First-principles data

gas-phase dissociation WPhCl5 → WCl5 + Ph
functional: B2GP-PLYP-D3(BJ)//ωB97X-D3(BJ)
remark: not checked against measurements
ΔE_diss(0 K): 1.82 eV

gaseous CF2
functional: PBE0-D3(BJ)
r(C-F) between the central atom and the ligand: 1.296 angstrom
q_IAO of the central C: 0.42 e
Bader charge of the central C atom: 1.36 e

ionizing electron collision that splits a free SrO molecule to give O + Sr⁺ + 2e
functional: PBE0-D3(BJ)//ωB97X-D3(BJ)
remark: not checked against measurements
0 K thermochemical threshold energy: 9.85 eV

Mo(N(CH3)2)3 adsorbed on Mo(111)
functional: optB88-vdW//rev-vdW-DF2
remark: the same calculation in rev-vdW-DF2 missed its lab check
ΔE_form (ref. Mo(s), CH4(g), NH3(g), H2(g)): 1.71 eV

low quartz (silicon(IV) oxide), complex of a B-for-Si substitution and a F-for-O substitution, charge -1, spin 1/2, about C1 symmetry, nucleus: O with 2 Si at 1.60 to 1.65 Å, 1.65 Å from the atom with the most spin, the lower in isotropic coupling's size of 2 such
functional: PBEsol on HSE06 geometries
remark: this charge is never the stable one
¹⁷O Fermi contact term: -55.2 MHz
anisotropic ¹⁷O hyperfine coupling constant b (A∥ = a + 2b): -6.07 MHz
electric quadrupole interaction constant eQV_zz/h of O-17: -5.35 MHz
site spin magnetisation (Voronoi-cell integration): 0.042 electrons

isolated system of one neutral fluorine atom and one neutral nickel atom, lowest electronic state found, relative to the separated-atom limit
functional: scalar-relativistic r²SCAN
remark: not checked against measurements
energy relative to the separated atoms at R = 0.125 Å: 12017.7 eV
energy relative to the separated atoms at R = 0.15 Å: 8657.5 eV
energy relative to the separated atoms at R = 0.2 Å: 4903.0 eV
energy relative to the separated atoms at R = 0.25 Å: 3055.5 eV
energy relative to the separated atoms at R = 0.3 Å: 2050.8 eV
energy relative to the separated atoms at R = 0.35 Å: 1417.6 eV

Σ15 (5-12)[11-2] symmetric tilt grain boundary in CsCl-type RuAl
functional: r2SCAN
minimum Al-Al distance: 2.51 angstrom
smallest distance between an aluminum atom and any ruthenium atom: 2.41 angstrom
minimum Ru-Ru distance: 2.30 angstrom

wurtzite GaN (space group P63mc), Mn on Ga's site, neutral, 4 unpaired electrons, 1e20 defects/cm³, averaged over directions
functional: PBEsol (partly with r²SCAN force constants) + T-matrix and Boltzmann transport
remark: the same calculation in r2SCAN missed its lab check; leaves out scattering by the defect's spin or reorientation; from a small supercell, whose images affect the defect strongly; sensitive to a small gap between the defect's levels
300 K lattice thermal conductivity with phonon MFPs boundary-limited to 20 nm: 17.7 W/(m·K)
300 K lattice thermal conductivity with phonon MFPs boundary-limited to 100 nm: 41.6 W/(m·K)
300 K lattice thermal conductivity with phonon MFPs boundary-limited to 1000 nm: 80.4 W/(m·K)

Σ13 (320)[001] symmetric tilt grain boundary in β-Sn
functional: r2SCAN
remark: r2SCAN puts another bulk phase lower; may depend on the cell's size
largest interstitial void radius, measured to the nearest nucleus: 2.58 angstrom

CH2CHC adsorbed on Ni/Si-terminated NiSi(010) (axes b < a < c)
functional: rev-vdW-DF2
closest C(ads)–Si(surf) contact: 1.90 angstrom
closest C(ads)–Ni(surf) contact: 2.23 angstrom
maximum C–C bond distance in the adsorbate: 1.52 angstrom
adsorbate C–H bond length: 1.10 angstrom

aqueous-phase reaction of NH3 with SiH2(SiH3)-SiH3 (Si cluster model) that breaks the Si-Si bond, 3 additional explicit water molecules, 1 M etchant, direct pathway without adduct formation
functional: ωB97M-V/SMD//B3LYP-D4
remark: this method missed its lab check; the change with temperature is unreliable
maximum Gibbs energy rise from the reactants or any minimum to a later transition state at 80 °C: 160.5 kJ mol⁻¹
log10 k (Eyring, per bond, k in s⁻¹, 80 °C, 1 M etchant): -10.9

silicon (100) surface in the 2×1 reconstruction with one bromine atom at each end of every dimer, etch step (*Si)2(*SiBr)SiBr + HCl(g) → (*Si)2SiBrCl + *SiHBr (HCl breaking the Si-Si dimer bond), 1.18 nm² supercell
functional: RPBE//r²SCAN+rVV10
remark: not checked against measurements
binding energy of the reactant to the surface (negative if bound): 0.03 eV
ΔE (separated reactants → product): 1.39 eV